Calculated properties

We ran r2SCAN meta-GGA on Ba6Ag3O (Cmc21) and found that its first-neighbor distance r(Ba–O) is 2.50 Å and its first-neighbor distance r(Ba–Ag) is 3.35 Å.

When CuIrS4Si (Imma, No. 74) is calculated with r2SCAN meta-GGA, the first-neighbor distance r(Cu–S) is 2.27 Å, the first-neighbor distance r(Si–S) is 2.28 Å and the first-neighbor distance r(Ir–S) is 2.36 Å.